Calculated properties

| formula | system | functional | remark | result |
|---|---|---|---|---|
| SiO2 (amorphous, dried, strained and exposed Si, free OH: 1.4/nm²) | C atom (in C6H16HfN2; bonded to 3 H and N; C-N 1.44 Å) of reacted Hf(NEtMe)4 (split into C6H16HfN2 (on O and Si) and 2 × C3H8N (on Si)), adsorption density 0.69 nm⁻² | PBEsol ΔSCF on r2SCAN+rVV10 geometries | not checked against measurements; one small patch, and a learned potential made the glass; the surface is metastable, as it has a lower form; other products may be lower | core-level C 1s binding-energy shift (relative to C bonded to 3 H and N in gaseous Hf(NEtMe)4) 0.54 eV |
| surface-hydroxylated m-HfO2(-111) (2.3 OH_t and 2.3 OH_br per nm²) | C atom (in C5H13O2Si; bonded to 3 H and C) of the adsorbed product of the step O-H* + Si(nPr)(OMe)3 → O-Si(nPr)(OMe)2* + MeOH, adsorption density 0.76 nm⁻² | HSE06 ΔSCF on r2SCAN+rVV10 geometries | not checked against measurements; the product may have lower forms | core-level C 1s binding-energy shift (relative to C bonded to 3 H and C in gaseous Si(nPr)(OMe)3) -0.49 eV |